Computed values

HfTi2NiRh2Al3 (space group Amm2)
functional: r2SCAN
remark: metallic, and in good metals electrons carry most of the heat
bulk/shear modulus ratio: 2.07
longitudinal wave velocity: 6.03 km/s
shear wave velocity: 3.26 km/s
Debye-averaged speed of sound: 3.64 km/s
ΘD: 438 K
minimum lattice thermal conductivity: 1.1 W m⁻¹ K⁻¹